{"compound": "gas-phase ligand-exchange reaction NbF5 + In(CH3)3 → Nb(CH3)F4 + In(CH3)2F", "method": "ωB97M-V//ωB97X-D3(BJ)", "remark": "not checked against measurements", "H(TS) − ΣH(isolated starting reactants) at 298 K for step 2 of 2 on the singlet path [kJ/mol]": -52.6}
{"compound": "oxidative addition reaction MoI4 + N2H4 → Mo(NH2)2I4 in the gas phase", "method": "PBE0-D3(BJ)//ωB97X-D3(BJ)", "remark": "the same calculation in ωB97M-V missed its lab check on activation energies; a lower saddle may exist", "H(TS) − H(separated reactants) at 298 K for triplet step 2 of 2 [kJ/mol]": 56.0}
{"compound": "the gas-phase oxygen transfer Rh(MeCp) + N2O → RhO(MeCp) + N2", "method": "ωB97M-V//ωB97X-D3(BJ)", "remark": "this method missed its lab check on activation energies; spin-contaminated; part of the path wasn't followed, so the barrier may be higher; a far lower saddle may exist", "ΔH‡(298 K) from separated reactants on the singlet surface [kJ/mol]": 17.6}
{"compound": "the gas-phase ligand exchange Rh(acac)(cod) + Al(CH3)2Cl → Rh(cod)Cl + Al(acac)(CH3)2", "system": "acac: acetylacetonate, cod: 1,5-cyclooctadiene", "method": "PBE0-D3(BJ)//ωB97X-D3(BJ)", "remark": "not checked against measurements", "H(TS) − ΣH(isolated starting reactants) at 298 K for step 2 of 2 on the singlet path [kJ/mol]": -76.2}
{"compound": "gas-phase ligand exchange between Mo(N(CH3)2)4 and Si2H6 yielding MoH(N(CH3)2)3 and CH3N(CH3)SiH2SiH3", "method": "PBE0-D3(BJ)//ωB97X-D3(BJ)", "remark": "not checked against measurements", "H(TS) − H(separated reactants) at 298 K for triplet step 1 of 2 [kJ/mol]": 36.3}
{"compound": "gas-phase ligand-exchange reaction ReF6 + AlH3 → ReHF5 + AlH2F", "method": "CCSD(T)//ωB97X-D3(BJ)", "remark": "not checked against measurements; strong spin-orbit coupling is left out; its basis overbinds saddles with such heavy atoms, so the barrier is probably too low", "transition-state enthalpy (298 K, doublet, step 1 of 2) relative to infinitely separated reactants [kJ/mol]": -6.1}
{"compound": "gas-phase ligand-exchange reaction WH(O)F3 + BH3 → WH2(O)F2 + BH2F", "method": "ωB97M-V//ωB97X-D3(BJ)", "remark": "not checked against measurements", "H(TS) − ΣH(isolated starting reactants) at 298 K for step 2 of 2 on the singlet path [kJ/mol]": -50.4}
{"compound": "gas-phase reaction SiCl(NH2)3 + NH3 → Si(NH2)4 + HCl", "method": "r²SCAN-D4//ωB97X-D3(BJ)", "remark": "the same calculation in ωB97M-V missed its lab check on activation energies", "H(TS) − ΣH(isolated starting reactants) at 298 K for step 1 of 2 on the singlet path [kJ/mol]": 22.4}
{"compound": "oxidative addition reaction Ru(CH2CHCH2)2 + Si2H6 → Ru(CH2CHCH2)2(SiH3)2 in the gas phase", "method": "ωB97M-V//ωB97X-D3(BJ)", "remark": "this method missed its lab check on activation energies", "H(TS) − ΣH(isolated starting reactants) at 298 K for step 2 of 2 on the singlet path [kJ/mol]": -131.0}
{"compound": "gas-phase ligand-exchange reaction IrCl(CO)3 + SiH2Cl2 → IrH(CO)3 + SiHCl3", "method": "CCSD(T)//ωB97X-D3(BJ)", "remark": "not checked against measurements; its basis overbinds saddles with such heavy atoms, so the barrier is probably too low", "H(TS) − ΣH(isolated starting reactants) at 298 K for step 1 of 2 on the singlet path [kJ/mol]": 17.4}
{"compound": "the gas-phase ligand exchange Sc(Me-amd)3 + BH3 → ScH(Me-amd)2 + BH2N(C(CH3)(NCH3))(CH3)", "system": "Me-amd: N,N'-dimethylacetamidinate", "method": "ωB97M-V//ωB97X-D3(BJ)", "remark": "not checked against measurements; a lower saddle may exist", "H(TS) − ΣH(isolated starting reactants) at 298 K for step 1 of 2 on the singlet path [kJ/mol]": -11.0}
{"compound": "the gas-phase ligand exchange Nb(CH3O)5 + SiH3N(CH3)2 → Nb(N(CH3)2)(CH3O)4 + SiH3OCH3", "method": "PBE0-D3(BJ)//ωB97X-D3(BJ)", "remark": "not checked against measurements", "H(TS) − ΣH(isolated starting reactants) at 298 K for step 2 of 2 on the singlet path [kJ/mol]": -4.0}
{"compound": "gas-phase ligand-exchange reaction IrF6 + Ga(CH3)3 → Ir(CH3)F5 + Ga(CH3)2F", "method": "r²SCAN-D4//ωB97X-D3(BJ)", "remark": "not checked against measurements; DFT didn't confirm the whole path; strong spin-orbit coupling is left out", "quartet-path TS enthalpy at 298 K, elementary step 2 of 2, from separated reactants [kJ/mol]": -74.4}
{"compound": "the gas-phase protolysis Mo(CH2CHCH2)4 + HI → Mo(CH2CHCH2)3I + CH3CHCH2", "method": "r²SCAN-D4//ωB97X-D3(BJ)", "remark": "the same calculation in ωB97M-V missed its lab check on activation energies", "H(TS) − ΣH(isolated starting reactants) at 298 K for step 2 of 2 on the singlet path [kJ/mol]": 22.9}
{"compound": "gas-phase formation of Rh(SiCl3)(PF3)2 and HCl from RhCl(PF3)2 and SiHCl3 by silylation", "method": "PBE0-D3(BJ)//ωB97X-D3(BJ)", "remark": "not checked against measurements", "H(TS) − ΣH(isolated starting reactants) at 298 K for step 2 of 2 on the singlet path [kJ/mol]": -20.0}
{"compound": "gas-phase ligand-exchange reaction WHF5 + BH3 → WH2F4 + BH2F", "method": "ωB97M-V//ωB97X-D3(BJ) (ωB97X-V for some structures)", "remark": "not checked against measurements", "H(TS) − ΣH(isolated starting reactants) at 298 K for step 2 of 2 on the singlet path [kJ/mol]": -53.8}